## C [Fd-3m]
r2SCAN results
shear modulus (VRH average): 547.5 GPa
E_Hill: 1169 GPa
c11: 1109 GPa
c12: 121.8 GPa
c44: 586.8 GPa
VRH Poisson's ratio: 0.068
measured: shear modulus 535 GPa (diamond, isotropic average), Young's modulus 1200 GPa (diamond, approximate value), C11 1079 GPa (diamond, single crystal, 298 K), C12 124 GPa (cubic, single crystal), C44 578 GPa (diamond, single crystal, 298 K), Poisson's ratio 0.07 (diamond, indenter)

## Ba2TlVO6 [Fm-3m]
SevenNet-l3i5 (machine-learned potential) results
shear modulus (VRH average): 50.03 GPa
E_Hill: 131.3 GPa
c11: 174.8 GPa
c12: 87.16 GPa
c44: 54.67 GPa
VRH Poisson's ratio: 0.312

## YCu2Al3 [P6/mmm]
PET-OMAD-S (machine-learned potential) results
shear modulus (VRH average): 66.96 GPa
E_Hill: 162.6 GPa
c11: 172.3 GPa
c12: 51.19 GPa
c13: 49.60 GPa
c33: 212.4 GPa

## ordered LaMo₀.₅W₀.₅N₃ [Pm]
SevenNet-l3i5 (machine-learned potential) results
remark: doubtful
shear modulus (VRH average): 44.97 GPa
E_Hill: 119.5 GPa
maximum zone-centre vibrational frequency of the computational cell: 815.3 1/cm
VRH Poisson's ratio: 0.329
polycrystalline P-wave velocity: 4.739 km/s
transverse wave speed cT in a polycrystalline solid: 2.393 km/s

## Cd₂MgSbClI₂ [Pm]
MACE-MPA-0 (machine-learned potential) results
shear modulus (VRH average): 5.65 GPa
E_Hill: 14.62 GPa
VRH Poisson's ratio: 0.295
polycrystalline P-wave velocity: 2.204 km/s
transverse wave speed cT in a polycrystalline solid: 1.189 km/s
elastic Debye temperature θD: 116.3 K

## In₂MgS₄ [P4̄2m]
PBEsol results
shear modulus (VRH average): 17.86 GPa
E_Hill: 45.95 GPa
c11: 51.76 GPa
c12: 36.22 GPa
c13: 26.70 GPa

## RuMo₂NbN₄ [P3m1]
PET-MAD-S 1.6 (machine-learned potential) results
shear modulus (VRH average): 133.7 GPa
E_Hill: 345.1 GPa
c11: 389.2 GPa
c12: 215.7 GPa
c13: 171.2 GPa
c33: 600.7 GPa

## Sr7MgSi4 [P-43m]
PBEsol results
remark: doubtful: two programs disagree under PBEsol
shear modulus (VRH average): 6.33 GPa
E_Hill: 17.81 GPa
VRH Poisson's ratio: 0.407